First-principles data

## aminated monoclinic HfO₂(001) surface with 3.8 NH₂ and 3.8 OH groups per nm² (all in bridging sites), reaction N-H* + MoCl5 → N-MoCl4* + HCl, 1.06 nm² cell, gas at 10 Pa
transition-state theory on HSE06-D3(BJ)//r2SCAN+rVV10 results
remark: r2SCAN+rVV10 missed its lab check on sticking probabilities; other bonds change too; the adsorbed molecule has a nearly broken bond; the slab has a lower form; with estimated vibrations
log10(net TOF / s⁻¹) at 150 °C, without competing reactions: 3.4
log10(net TOF / s⁻¹) at 250 °C, without competing reactions: 4.1
log10(net TOF / s⁻¹) at 350 °C, without competing reactions: 4.1
log10(net TOF / s⁻¹) at 450 °C, without competing reactions: 4.1

## amorphous SiO₂ film surface with an areal OH density of 4.1/nm², reaction O-H* + HfCl4 → O-HfCl3* + HCl at a full inhibitor layer of (dimethylamino)dimethyl(3,3,3-trifluoropropyl)silane (bound by SiMe2(C2H4CF3)(NMe2) + H* → SiC5H10F3* + C2H7N; 2.1 per nm²), less one molecule per cell,, 1.45 nm² cell
r2SCAN+rVV10 results
remark: one patch of a glass that a learned potential made; the slab has a lower form
TS bond length of the reacting H–Cl pair: 1.44 Å
TS bond length of the reacting Hf–O pair: 2.04 Å
TS bond length of the reacting O–H pair: 1.38 Å
TS bond length of the reacting Hf–Cl pair: 2.74 Å

## pristine Cu(111), tricarbonyl(trimethylenemethane)ruthenium adsorbed on a full inhibitor layer of isopropanol (bound by iPrOH → C3H7O* + ½ H2; 3.4 per nm²), 1.48 nm² cell, gas at 10 Pa
transition-state theory on r2SCAN+rVV10 results
remark: not checked against measurements; with estimated vibrations
base-10 logarithm of the equilibrium fractional coverage of the intact adsorbate at 250 °C, without reactions: -9.7

## pristine W(110), bis(ethylbenzene)molybdenum adsorbed on a full inhibitor layer of aniline (bound by aniline → C6H6N* + ½ H2; 2.7 per nm²), 1.48 nm² cell
rev-vdW-DF2//r2SCAN+rVV10 results
remark: not checked against measurements; a structure isn't fully relaxed
energy change on adsorption of the intact molecule (negative if bound): -0.85 eV

## Ru(0001)-(2×2)-O (0.25 ML, hcp sites), tricarbonyl(trimethylenemethane)ruthenium adsorbed on a full inhibitor layer of aniline (bound by aniline → C6H6N* + ½ H2; 4.0 per nm²), less one molecule per cell,, 1.76 nm² cell
transition-state theory on r2SCAN+rVV10 results
remark: not checked against measurements; with estimated vibrations
Ea(molecular desorption, 250 °C) in the Arrhenius rate law: 0.92 eV
log10 of the frequency factor for molecular desorption in s⁻¹ at 250 °C: 17.6
log10 of the rate constant for non-dissociative desorption in s⁻¹ at 150 °C: 6.6
log10 of the rate constant for non-dissociative desorption in s⁻¹ at 250 °C: 8.7
log10 of the rate constant for non-dissociative desorption in s⁻¹ at 350 °C: 10.1

## pristine TiN(100), H2 adsorbed on a full inhibitor layer of thiophene (bound by thiophene → C4H3S* + ½ H2; 3.9 per nm²), 1.78 nm² cell, gas at 10 Pa
transition-state theory on optB88-vdW//r2SCAN+rVV10 results
remark: r2SCAN+rVV10 missed its lab check on layers' densities and losses
base-10 logarithm of the equilibrium fractional coverage of the intact adsorbate at 250 °C, without reactions: -8.6